DFT results

| formula | symmetry | theory | remark | net magnetic moment [μB per atom] |
|---|---|---|---|---|
| AgInZrTe<sub>4</sub> | C2, No. 5 | r2SCAN+rVV10 | - | 0.00 |
| FeGa | Pm-3m, No. 221 | DFT-PBEsol | the magnetic order is undecided | 0.33 |
| MnHf<sub>3</sub>Mo<sub>8</sub>O<sub>32</sub> | R-3m, No. 166 | r2SCAN+U | the magnetic order is undecided | 0.07 |
| La<sub>3</sub>Hf<sub>4</sub>N<sub>3</sub> | P-3, No. 147 | DFT-r2SCAN | - | 0.07 |
| K<sub>2</sub>Ba<sub>3</sub>Nb<sub>2</sub>Re<sub>2</sub>O<sub>13</sub> | I4/mmm, No. 139 | DFT-r2SCAN | - | 0.00 |
| Cu<sub>8</sub>Si | F-43m, No. 216 | DFT-r2SCAN | - | 0.00 |
| Sr<sub>4</sub>TaP | F-43m, No. 216 | DFT-r2SCAN | - | 0.09 |
| Zr<sub>3</sub>B<sub>2</sub> | P4/mbm, No. 127 | DFT-r2SCAN | - | 0.00 |